Calculated properties

* Zr4MoZn3 [P4/mmm]: DFT (r2SCAN) volume 18.5 Å³/atom
* BiRhS [P213, cubic]: r2SCAN+rVV10 density 9.79 g/cm³, energy above competing phases -76 meV/atom, cohesive energy 4.34 eV/atom; vs experiment: density 9.88 g/cm³ (pyrite-type derivative, 298 K, X-ray density)
* C2H6P2S6 [P21/c, monoclinic], boron atom occupying a carbon lattice site: the study of a defect (r2SCAN+rVV10, against HSE06's band edges) defect's formation energy in mid-gap, under the growth that favours it 2.67 eV
* Sr7Cu16CoO24 [P1, triclinic]: r2SCAN+U volume 13.0 Å³/atom